DFT results

* Ni2Al3 (space group P-3m1, trigonal), vacancy-mediated Fe diffusion, on the Ni sublattice, in a pair with one Ni vacancy: r2SCAN (remark: this method missed its lab check; the whole cell distorts, so it may depend on the cell's size) activation energy of diffusion at a fixed vacancy concentration 2.36 eV
* gas-phase dissociation SbMe2(OSiMe3)⁺ → SbMe(OSiMe3)⁺ + CH3: ωB97M-V//ωB97X-D3(BJ) (remark: not checked against measurements) dissociation energy at 0 K 1.59 eV
* CuAl2 (space group I4/mcm, tetragonal), C16-type, sheared along [11-1] on the (011) plane, remaining stresses relaxed to zero: RPBE true stress in shear at 1.4% strain 0.58 GPa, true stress in shear at 3.5% strain 1.39 GPa, true stress in shear at 7% strain 2.26 GPa, true stress in shear at 10.5% strain 3.42 GPa, true stress in shear at 14% strain 5.21 GPa, true stress in shear at 17.5% strain 6.34 GPa
* 4H-SiC, Al on the C site, 4H, h-site C, charge +3, 2 unpaired electrons, Al off-site, interstitial-plus-vacancy-like: r2SCAN smallest eigenvalue of the on-site force-constant matrix of Al 13.3 eV/Å², intermediate principal on-site spring constant k_mid of aluminum 22.0 eV/Å², on-site force constant of Al along the stiffest direction 22.0 eV/Å²